* BiSn2SbSe5 [Cm], neutral Se vacancy (site 4 of 5), 36-site supercell: HSEsol (remark: doubtful) calculated largest eigenvalue gap in the neighborhood of the Fermi level 0.255 eV, calculated energy gap between occupied and unoccupied states 0.255 eV
* rock-salt tin telluride: HISS calculated largest eigenvalue gap in the neighborhood of the Fermi level 0.343 eV, calculated energy gap between occupied and unoccupied states 0.343 eV; vs observed: band gap 0.18 eV (NaCl type, at L)
* MgKRbCl4 [I4mm], Cd on the Mg site, site fraction 1/5: HSE06 hybrid DFT calculated largest eigenvalue gap in the neighborhood of the Fermi level 5.677 eV, calculated energy gap between occupied and unoccupied states 5.677 eV
* Na2SO3 [P-3], neutral O vacancy, 36-atom cell: DFT-LDA calculated largest eigenvalue gap in the neighborhood of the Fermi level 2.633 eV, calculated energy gap between occupied and unoccupied states 2.633 eV
* Pd2ZrO6 [P-31m], Pt on the Pd site, site fraction 1/6: DD-r²SCANH calculated largest eigenvalue gap in the neighborhood of the Fermi level 2.366 eV, calculated energy gap between occupied and unoccupied states 2.366 eV
* W2SSeTe2 [P3m1], As on the S site, site fraction 1/4: r²SCAN+D3(BJ) calculated largest eigenvalue gap in the neighborhood of the Fermi level 0.325 eV, calculated energy gap between occupied and unoccupied states 0.000 eV
* ScCsS2 [R-3m], Pb on the Sc site, site fraction 1/7: HSE06 hybrid DFT calculated largest eigenvalue gap in the neighborhood of the Fermi level 1.629 eV, calculated energy gap between occupied and unoccupied states 0.508 eV, total spin magnetic moment of the cell 1 Bohr magnetons, maximum site-projected spin moment 0.167 Bohr magnetons
* RbMgCrF6 [P312], K substituting for Rb, 16.7% K: HSE06 hybrid DFT calculated largest eigenvalue gap in the neighborhood of the Fermi level 5.954 eV, calculated energy gap between occupied and unoccupied states 5.954 eV, total spin magnetic moment of the cell 18 Bohr magnetons, maximum site-projected spin moment 2.584 Bohr magnetons
* M-type gadolinium tantalate [C2/c], vanadium on the Ta site, site fraction 1/4: GGA-PBEsol calculated largest eigenvalue gap in the neighborhood of the Fermi level 2.628 eV, calculated energy gap between occupied and unoccupied states 2.628 eV
* beta-Al2TiO5 [Cmcm], Pd substituting for Al, 25% Pd: HSE06 hybrid DFT calculated largest eigenvalue gap in the neighborhood of the Fermi level 1.951 eV, calculated energy gap between occupied and unoccupied states 1.951 eV, total spin magnetic moment of the cell 1 Bohr magnetons, maximum site-projected spin moment 0.585 Bohr magnetons
* trirutile-type nickel tantalate, Sb on the Ta site, site fraction 1/8: B3LYP calculated largest eigenvalue gap in the neighborhood of the Fermi level 4.411 eV, calculated energy gap between occupied and unoccupied states 4.411 eV, total spin magnetic moment of the cell 8 Bohr magnetons, maximum site-projected spin moment 1.729 Bohr magnetons
* CsBC4N4 [C2/c], Cd on the B site, site fraction 1/4: BEEF-vdW calculated largest eigenvalue gap in the neighborhood of the Fermi level 5.239 eV, calculated energy gap between occupied and unoccupied states 0.377 eV
* AuLaS2 [Pc], neutral S vacancy (next to 2 Au), 32-site supercell: HSE06 hybrid DFT calculated largest eigenvalue gap in the neighborhood of the Fermi level 2.508 eV, calculated energy gap between occupied and unoccupied states 2.508 eV
* MnCs3F7 [P4/mbm]: PBE0 calculated largest eigenvalue gap in the neighborhood of the Fermi level 5.081 eV, calculated energy gap between occupied and unoccupied states 5.081 eV, maximum site-projected spin moment 2.658 Bohr magnetons
* Hf2N2Se [P63/mmc], Ge on the N site, site fraction 1/16: rev-vdW-DF2 (remark: doubtful) calculated largest eigenvalue gap in the neighborhood of the Fermi level 0.425 eV
* NbTaSnO6 [Cm]: r2SCAN meta-GGA calculated largest eigenvalue gap in the neighborhood of the Fermi level 2.397 eV, calculated energy gap between occupied and unoccupied states 2.397 eV
* AlIn7P8 [Fmm2]: HSE06 hybrid DFT calculated largest eigenvalue gap in the neighborhood of the Fermi level 1.667 eV, calculated energy gap between occupied and unoccupied states 1.667 eV
* Ga3InP2Sb2 [C2]: DD-PBE0 calculated largest eigenvalue gap in the neighborhood of the Fermi level 0.731 eV, calculated energy gap between occupied and unoccupied states 0.731 eV
* NbSr2N3 [C2/c], Ir on the Nb site, site fraction 1/4: GGA-PBEsol (remark: doubtful) calculated largest eigenvalue gap in the neighborhood of the Fermi level 0.553 eV
* chalcopyrite zinc tin phosphide [I-42d], Nb on the Sn site, site fraction 1/8: r2SCAN meta-GGA calculated largest eigenvalue gap in the neighborhood of the Fermi level 0.304 eV, calculated energy gap between occupied and unoccupied states 0.016 eV; vs observed: ZnSnP2 (chalcopyrite, I-42d): band gap 1.45 eV (300 K, direct, undoped)
* germanium-III, substitutional Be impurity (site 2 of 2), site fraction 1/24: HSE06 hybrid DFT calculated largest eigenvalue gap in the neighborhood of the Fermi level 0.494 eV, calculated energy gap between occupied and unoccupied states 0.000 eV
* CuAg2PSe4 [I-4], As on the P site, site fraction 1/5: HSE06 hybrid DFT calculated largest eigenvalue gap in the neighborhood of the Fermi level 1.036 eV, calculated energy gap between occupied and unoccupied states 1.036 eV
* LiNbO3-type magnesium titanate, Ru on the Ti site, site fraction 1/8: HSE06 hybrid DFT (remark: doubtful) calculated largest eigenvalue gap in the neighborhood of the Fermi level 1.999 eV; vs observed: undoped MgTiO3 (R-3): band gap 3.7 eV (298 K)
* Ga11MgB3N3P12 [Cm]: r²SCAN-L calculated largest eigenvalue gap in the neighborhood of the Fermi level 1.048 eV, calculated energy gap between occupied and unoccupied states 0.000 eV
* ZnAl2O4 spinel [Fd-3m], Ca substituting for Zn, 1 in 8: DFT-LDA calculated largest eigenvalue gap in the neighborhood of the Fermi level 4.031 eV, calculated energy gap between occupied and unoccupied states 4.031 eV
* HfSn2S3Se3, Pb substituting for Sn (next to 4 S and 2 Se) in a sheet, 25% Pb: HISS calculated largest eigenvalue gap in the neighborhood of the Fermi level 1.189 eV, calculated energy gap between occupied and unoccupied states 1.189 eV
* Bi2ZnO4 [C2/m], Ge on the Bi site, site fraction 1/8: DSH calculated largest eigenvalue gap in the neighborhood of the Fermi level 2.587 eV, calculated energy gap between occupied and unoccupied states 2.587 eV, total spin magnetic moment of the cell 1 Bohr magnetons, maximum site-projected spin moment 0.156 Bohr magnetons
* thortveitite-type yttrium disilicate, Sc on the Y site, site fraction 1/6: DD-RSH-CAM calculated largest eigenvalue gap in the neighborhood of the Fermi level 8.793 eV, calculated energy gap between occupied and unoccupied states 8.793 eV
* Cs5CuO2Te [P4/mmm], neutral O vacancy, 36-atom cell: r²SCAN+D3(BJ) calculated largest eigenvalue gap in the neighborhood of the Fermi level 0.710 eV, calculated energy gap between occupied and unoccupied states 0.305 eV
* Hg2SiS4 [I-4], neutral S-on-Hg antisite (site 2 of 2), 35-site supercell: optB88-vdW calculated largest eigenvalue gap in the neighborhood of the Fermi level 1.007 eV, calculated energy gap between occupied and unoccupied states 1.007 eV
* rutile TiO2 [P42/mnm]: MS0 calculated largest eigenvalue gap in the neighborhood of the Fermi level 2.370 eV, calculated energy gap between occupied and unoccupied states 2.370 eV; vs observed: band gap 3.0 eV (rutile)
* stannite CZTS, Na on the Cu site, site fraction 1/8: HISS calculated largest eigenvalue gap in the neighborhood of the Fermi level 1.730 eV, calculated energy gap between occupied and unoccupied states 1.730 eV